compound; symmetry; case; functional; remark; result
cubic ZnS; -; B diffusing interstitially, path: the lowest for long-range travel, charge +3; r²SCAN; "a rival form or path lies close; not checked against measurements"; "activation energy for migration under hydrostatic strain, volume change +1.5% 1.229 eV; migration energy at +2% biaxial strain in the (001) plane for the most favorable orientation 1.223 eV; activation energy for migration in the most favorable orientation, uniaxially stressed along [110] to -1% strain 1.134 eV; activation energy for migration in the most favorable orientation, uniaxially stressed along [110] to +1% strain 1.162 eV"
monoclinic ZrO2; P21/c; Ag migration by the interstitial mechanism, path: the lowest for long-range travel, charge +2; r²SCAN; "a rival form or path lies close; the supercell may bias an open shell's anisotropy; not checked against measurements"; "activation energy for migration under hydrostatic strain, volume change +1.5% 2.456 eV; diffusion barrier at +2% equibiaxial strain in the (001) plane 2.567 eV; Em under [100] uniaxial stress at -1% strain 2.725 eV; Em under [100] uniaxial stress at +1% strain 2.628 eV"